At the DFT (r2SCAN) level, Cd6Hg12Zn3Te19I2 (P1) (far pair) shows a d_min(I–I) of 7.806 Å.